With PBEsol ΔSCF on r²SCAN+rVV10 geometries, we obtain for an N atom (bonded to 2 C and Ti, and to Zr of the surface; N-C 1.47 Å, N-Ti 2.05 Å, N-surface Zr 2.38 Å) of intact adsorbed Ti(NMe2)4 on hydroxylated monoclinic ZrO₂(1̄11) surface (4.5 bridging OH/nm²) (coverage 0.75 per nm²) (remark: not checked against measurements; a bond of the surface opens) a shift in nitrogen 1s binding energy from that of nitrogen bonded to 2 C and Ti in gaseous tetrakis(dimethylamino)titanium of -0.30 eV. Calculations on Lu-substituted polar orthorhombic HfO₂ with Lu on 6.25% of cation sites and 1.56% of the O sites vacant to compensate it ((111) film at -2% biaxial strain, one quasi-random Hf30Lu2O63 cell, uniform polarization reversal with oxygen crossing the cation planes, through Pbcm) with r²SCAN+rVV10 yield a transition-state cell volume normalized per cation site of 32.06 Å³ and a computed Eg (at the transition state) of 3.36 eV. With DD-PBE0 on HSE06 geometries, we obtain for a Zn antisite on the Ga site adjacent to In-site W (Zn_Ga–W_In) in InGaZnO₄ (#10) (Ga and Zn ordered in rows, charge 0, spin 1, on the In site with 6 O at a mean 2.19 Å, about Cs symmetry, nucleus: Zn with 4 O at 1.93 to 2.05 Å, 3.56 Å from the atom with the most spin, mean of 2 alike) (remark: sensitive to the k-mesh) a CQ(⁶⁷Zn) of 11.6 MHz and a Voronoi atomic spin population ρ of 0.002 electrons. With ωB97M-V//ωB97X-D3(BJ), we obtain for the gas-phase oxidative addition Ir(Me-amd)(CO) + H2 → IrH2(Me-amd)(CO) (Me-amd: N,N'-dimethylacetamidinate) a ratio of the Eckart tunneling-corrected to the uncorrected rate constant for the highest TS at 100 °C of 1, a ratio of the Eckart tunneling-corrected to the uncorrected rate constant for the highest TS at 200 °C of 1, a ratio of the Eckart tunneling-corrected to the uncorrected rate constant for the highest TS at 300 °C of 1 and a ratio of the Eckart tunneling-corrected to the uncorrected rate constant for the highest TS at 400 °C of 1. With hybrid DFT (HSE06), we obtain for Si-site Ge adjacent to Si-site C (Ge_Si–C_Si) in alpha-quartz SiO₂ (net spin 1 μB at charge -1 and 0 μB at charge -2) (remark: one charge is never the lowest (negative U); the same atoms are lower as another defect) a double acceptor level (-/2-) above Ev of 6.32 eV and a double acceptor level (-/2-) below Ec of 1.50 eV. Calculations on Ti-site vanadium in anatase TiO₂ (net spin 0 μB at charge +1 and 1 μB at charge 0) with hybrid DFT (HSE06) (remark: the host also self-traps holes; such values missed their lab check) yield an emission linewidth at 0 K for hole capture by the 0 charge state of 0.48 eV. Calculations on an In atom (bonded to 5 O; 3.35 Å from the defect) at interstitial H (charge -1; as H on metal; nearest metals Zn at 1.6 Å, Ga at 1.8 Å, In at 3.1 Å, In at 3.3 Å and In at 3.3 Å) in amorphous 3:1:1 indium-gallium-zinc oxide with DFT (r2SCAN) (remark: not checked against measurements; a learned potential made the glass; usually not the lowest form at this charge; without the cell's charged background, about 0.2 eV higher per unit of positive charge; with the core hole its sign may differ) yield an initial-state contribution to the In 1s binding energy shift from the average over In atoms in the defect-free film of -0.14 eV and a ΔEB(In 1s, initial state) with respect to the same site in the defect-free cell of -0.11 eV. With r²SCAN with half a core hole, we obtain for an O atom (neighbours Ga at 1.84 Å (which has 4 O), In at 2.09 Å (5 O), In at 2.30 Å (6 O)) in amorphous In-Ga oxide (In:Ga = 3:1) (defect-free, quenched sample 8, 1 eV broadening, energy scale calibrated to ZnO's measured peak) (remark: such values missed their lab check; a learned potential made the glass) a X-ray absorption onset E_onset at the O K edge (0.25 Mb criterion) of 531.40 eV, an O K-edge XAS centroid (528–548 eV) of 538.72 eV, an O K-edge XAS peak position (1st of 5 peaks) of 533.1 eV, a photon energy of O K-edge absorption peak 2 of 5 of 534.6 eV, an O K-edge absorption peak energy (3rd of 5 peaks) of 537.0 eV and an energy of the 4th of 5 peaks in the oxygen K-edge X-ray absorption spectrum of 539.6 eV. Calculations on deposition of solid Mo from gaseous Mo(C₆H₆)₂ and CH₃CH₂OH by Mo(C₆H₆)₂ + 6 CH₃CH₂OH → Mo + 6 CH₃CHO + 6 C₂H₄, with all other species gaseous with rev-vdW-DF2 (remark: this method missed its lab check, putting depositions too far uphill) yield a reaction free energy ΔG(T = 200 °C, pi = 1 bar for each gas) of 0.04 eV. Calculations on randomly placed C atoms on Si sites in ZrSi2 (Cmcm) (5.9 per 100 lattice sites, or 9% of the Si sites, atoms at rest, averaged over directions) with LDA + Kubo-Greenwood on PBEsol geometries (remark: over 15% unsure, as the sampled cells differ) yield a residual electrical resistivity of 98.4 μΩ·cm and a concentration-normalised residual resistivity of the defects of 17 μΩ cm per % of sites. With HSE06 on r²SCAN geometries, we obtain for cubic BN (F-43m) containing 2.7×10²¹ cm⁻³ substitutional C on N sites (3.12% site fraction) (periodic array of neutral dopants, at the undoped r2SCAN lattice, site symmetry -43m, no spin-orbit coupling) (remark: this method missed its lab check; another form is close in energy, and other methods may prefer it) a Drude effective mass for an equal density of holes in the rigid bands of the undoped host of 0.706 m_e and an unscreened plasmon energy of the undoped host at matched hole density in the rigid-band approximation (RBA) of 2.28 eV. With rev-vdW-DF2//r²SCAN+rVV10, we obtain for a neutral As atom on N's site in H-covered AlN(000-1) (H on three top atoms in four, 1.00 nm² cell) (remark: r2SCAN+rVV10 missed its lab check; includes a rearrangement of the surface) a segregation energy from the fifth atomic layer to the top atomic layer (a covered site) (negative if favourable) of -1.52 eV, a segregation energy from the fifth atomic layer to the top atomic layer (a threefold site) (negative if favourable) of -2.99 eV and a segregation energy to the third atomic layer referenced to the fifth, negative if favourable of -0.19 eV. With hybrid DFT (HSE06), we obtain for Mg on Hf's site next to a vacancy of O in HfO2 (Pca21) (charge +1, spin 1/2, on the O site with 3 Hf at a mean 2.10 Å, about C1 symmetry, nucleus: O with 3 Hf at 2.09 to 2.12 Å, 2.62 Å from the atom with the most spin) (remark: this charge is never the stable one; the electron may be partly the host's own) a p-orbital spin population in the atom's PAW sphere of 0.025 electrons. Calculations on a Si vacancy (charge 0; 0.4 Å into the Si from the interface; nearest its centre are O at 2.0 Å, Si at 2.1 Å and Si at 2.2 Å) in a stack of HfO₂/Si(001) with PBEsol on HSE06 geometries (remark: atoms' shifts narrowly missed their lab check; one small model of the interface) yield an initial-state Si 2p BE with the defect minus that without it, for one atom 3.5 Å from the defect center of -0.10 eV, an initial-state Si 2p core-level shift (CLS) in binding energy due to the defect for a single atom at 3.7 Å from its centre (lower in value of 2 inequivalent sites there) of -0.05 eV, a defect-induced chemical shift of the silicon 2p binding energy (initial state, one atom, higher-valued of 2 environments at 3.7 Å from the defect centre) of 0.26 eV, an initial-state Hf 4f BE with the defect minus that without it, for one atom 3.7 Å from the defect center of 0.41 eV, an initial-state O 1s BE with the defect minus that without it, for one atom 3.8 Å from the defect center of 0.04 eV and an initial-state ΔBE(Si 2p) due to the defect (avg. of 2 atoms, lower ΔBE of 2 site types 3.9 Å from defect center) of -0.01 eV. With harmonic transition-state theory on rev-vdW-DF2, we obtain for the elementary step CpAl(N(CH₃)₂)2* → CpAl(N(CH₃)₂)* + N(CH₃)₂* over CoAl(110) with mixed Al/Co termination (remark: this method missed its lab check on barriers; an adsorbate's ring lies on the surface, and has nearly left its metal) a common logarithm of the rate constant of the back reaction in s⁻¹ per site, at 300 °C and unit coverages of 6.4. With rev-vdW-DF2, we obtain for the reaction HCl* → Cl* + H* on Si-terminated Mo3Si(110) precovered with 8.9 Cl per nm² (1.35 nm² cell) (remark: this method missed its lab check on clean surfaces' barriers; the layer rearranges into a higher form than its reference, and a lower one may exist; the clean surface's value is doubtful) a transition-state energy relative to that on the clean surface, both referenced to the gas phase of 1.25 eV. Calculations on gaseous HfCl (name: hafnium monochloride) with binary-encounter-Bethe (BEB) theory on G0W0 levels//ωB97X-D3(BJ) (remark: not checked against measurements) yield a Maxwell-averaged electron ionisation rate coefficient ⟨σv⟩ at Te = 2 eV of 1.7e-15 m³/s, a Maxwell-averaged electron ionisation rate coefficient ⟨σv⟩ at Te = 3 eV of 7.8e-15 m³/s, a Maxwell-averaged electron ionisation rate coefficient ⟨σv⟩ at Te = 5 eV of 3.1e-14 m³/s and a Maxwell-averaged electron ionisation rate coefficient ⟨σv⟩ at Te = 10 eV of 1.1e-13 m³/s. Calculations on a single Pd adatom at a close-packed step of Ir(100) with transition-state theory on r²SCAN+rVV10 (remark: this method missed its lab check on barriers) yield a single-path rate of terrace migration by hopping at 25 °C of 0.0021 s⁻¹, a single-path rate of terrace migration by hopping at 100 °C of 2.3 s⁻¹, a single-path rate of terrace migration by hopping at 250 °C of 6900 s⁻¹ and a single-path rate of terrace migration by hopping at 400 °C of 580000 s⁻¹. Calculations on polar orthorhombic HfO₂ (space group Pca2_1) with 9.38% of the cations replaced by Sc and 9.38% by V (stress-free, one quasi-random Hf26Sc3V3O64 cell, uniform polarization reversal through the tetragonal structure) with DFT (PBEsol) (remark: not checked against measurements; the tetragonal structure is distorted) yield an energy barrier to polarisation reversal, ΔEb of 54.8 meV per formula unit, an energy of the polarization-reversed state with respect to the starting state, for a fixed dopant arrangement of 1.4 meV per formula unit and a Ps along c (ΔP/2) of 45.9 μC cm⁻². With ωB97M-V//ωB97X-D3(BJ), we obtain for gaseous ScCl3(thf) (name: trichloro(tetrahydrofuran)scandium) an E(cation, optimized) − E(cation, neutral geometry) of -0.95 eV. Calculations on a H interstitial adjacent to Si-site P (Hᵢ–P_Si) in 3C-SiC (3C polytype, charge +1, spin 1/2, about C3v symmetry, nucleus: C with 1 H at 1.09 Å and 3 Si at 1.86 Å, 2.82 Å from the atom with the most spin) with hybrid DFT (HSE06) (remark: this charge is never the stable one) yield a ¹³C isotropic hyperfine parameter a_iso of 39.0 MHz, a dipolar ¹³C hyperfine coupling constant T (A∥ = a_iso + 2T) of 6.23 MHz, a Voronoi atomic spin population ρ of 0.047 electrons, an atomic s spin population ρs (PAW sphere) of 0.006 electrons and a p-orbital spin population in the atom's PAW sphere of 0.034 electrons. With HISS, we obtain for a dangling bond on a Ge atom back-bonded to two Ge and one Si, near the interface between SiO₂ and unstrained Si₀.₂₅Ge₀.₇₅(001) (0.5 Å into the Si0.25Ge0.75 from interface 2, total charge 0, reaction: Ge• + HF → Ge-F + H) (remark: one path at one site in one model; a route with other bond changes is lower; not checked against measurements) an Ea,fwd of 2.14 eV and an Ea,rev of 0.70 eV. With DFT (r2SCAN), we obtain for Ag diffusion by exchange with a vacancy in IrSi (#62) (on Si's site, paired with a vacancy of Si, axes b < a < c) a Q_Bader(Ag), lowest-energy state of 0.08 e, a local magnetic moment on Ag in the most stable configuration of 0 Bohr magnetons, a defect relaxation volume in the ground state of 2.6 Å³, a closest Ag-Si contact in the lowest-energy structure of 2.62 Å and a closest Ag-Ir contact in the lowest-energy structure of 2.63 Å. Calculations on N-site Sb (Sb_N) in AlN (charge +3, spin 3/2, about C3v symmetry, nucleus: Al with 4 N at 1.87 to 1.98 Å, 1 Sb at 2.54 Å and 3 Al at 2.55 Å, 2.54 Å from the atom with the most spin) with hybrid DFT (HSE06) (remark: the ground state is unsure; the isotropic part lacks core polarization) yield a smallest-magnitude principal component of A(²⁷Al) of -11.8 MHz, a principal ²⁷Al hyperfine coupling of second-largest magnitude of -15.3 MHz and a largest-magnitude principal value of the ²⁷Al hyperfine tensor of -15.3 MHz. Calculations on Be diffusion by exchange with a vacancy in Ta₂C (#164) (on Ta's site, paired with a vacancy of Ta) with DFT (r2SCAN) (remark: not checked against measurements) yield an impurity–vacancy binding energy (positive if attractive) of 0.97 eV. With transition-state theory with Eckart tunneling on PW6B95-D3(BJ)//ωB97X-D3(BJ), we obtain for SiBr₄ + Ga(CH₃)₃ → SiBr₃CH₃ + Ga(CH₃)₂Br (gas-phase ligand exchange) (remark: not checked against measurements) a log10 k at 100 °C (high-pressure limit, k in cm³ molecule⁻¹ s⁻¹) of -29.3, a log10 k at 200 °C (high-pressure limit, k in cm³ molecule⁻¹ s⁻¹) of -26.3, a log10 k at 300 °C (high-pressure limit, k in cm³ molecule⁻¹ s⁻¹) of -24.3 and a log10 k at 400 °C (high-pressure limit, k in cm³ molecule⁻¹ s⁻¹) of -22.9. With RPBE//r²SCAN+rVV10, we obtain for the reaction 1/2 N2(g) → N(surface) on initially bare Ru(10-10), after adsorbing 6.5 N per nm² (0.92 nm² cell) (remark: r2SCAN+rVV10 missed its lab check; r2SCAN+rVV10's magnetism here may be an artefact) a coverage-averaged reaction energy, 0 → this coverage of -0.23 eV and an average reaction energy from 4.4 per nm² to this coverage of -0.01 eV. Calculations on rutile TiO2 with 4 interstitial H and 1 Ti vacancy in 16 formula units (lowest arrangement found, stress-free, space group P1, the ideal rutile cell's axes a ≤ b) with PBEsol on r²SCAN+rVV10 geometries (remark: not checked against measurements; the rutile cell can't hold a distortion that may lower it) yield a mean Born effective charge Z*aa of H of 0.70 e, a site-averaged b-axis Born effective charge of hydrogen of 0.71 e and an average c-axis Born charge of hydrogen of 0.73 e. With r²SCAN with half a core hole, we obtain for an O atom (neighbours In at 2.06 Å (which has 5 O), In at 2.11 Å (5 O), In at 2.15 Å (5 O)) in amorphous 10:1:1 indium-gallium-zinc oxide (defect-free, quenched sample 5, 1 eV broadening, energy scale calibrated to ZnO's measured peak) (remark: not checked against measurements; a learned potential made the glass) an O K-edge XANES peak height (absolute cross section, peak 1 of 2) of 0.99 Mb and an O K-edge XANES peak height (absolute cross section, 2nd of 2 peaks) of 0.93 Mb. Calculations on an antiparallel bilayer of H-WTe2 on PtS2 midway between AbC AcA and AbC BaB stacking (sites lettered from the bottom, anions in capitals, strained to a common lattice) with optB86b-vdW (remark: not checked against measurements; sensitive to the choice of valence shells) yield an energy relative to AbC AcA stacking of 37.20 meV per unit cell and a perpendicular distance between facing atomic planes of neighbouring layers of 3.249 Å. Calculations on the aqueous cleavage of the Si-Si bond of SiF3-Si(OH)3 (a cluster model of silicon) by water (3 further explicit waters, in pure water, associative path) with PBE0-D3(BJ)/SMD//B3LYP-D4 (remark: this method missed its lab check) yield a reactant-complex free energy at 25 °C, referenced to the free reactants of -3.6 kJ mol⁻¹, a Gibbs free energy of the first transition state (Si-O bond formation and 2 H transfers) relative to the separated reactants at 25 °C of 35.0 kJ mol⁻¹, a free energy ΔG of the reaction intermediate referenced to infinitely separated reactants (adduct, 25 °C) of 8.3 kJ mol⁻¹, a ΔG(TS2) vs. separated reactants (Si-Si breaks, H transfer, 25 °C) of 89.6 kJ mol⁻¹ and a Gibbs free energy of the product complex relative to the separated reactants at 25 °C of -106.3 kJ mol⁻¹. With DFT (r2SCAN), we obtain for arsenic vacancy near the interface of (110)-oriented GaAs with HfO₂ (5.0 Å into the GaAs from interface 1, the upper (110) face of GaAs against HfO2, at a site bonded to 4 Ga) (remark: one site in one model; the defect moves or rebonds away from this site; the same calculation in HSE06 missed its lab check) an effective correlation energy U for defect charge q = -1 of 0.30 eV and an effective correlation energy U for defect charge q = -2 of -0.34 eV.